First-principles data

Task: estimate the MS-PBEl result for Mn3Cr5Co4Ge4 (space group P-43m) (remark: doubtful: it includes the strain energy of another functional's geometry).
Answer: ΔE$_{mix}$ vs. F$\bar{4}$3m Cr$_2$CoGe and F$\bar{4}$3m Mn$_2$CoGe -73.92 meV atom⁻¹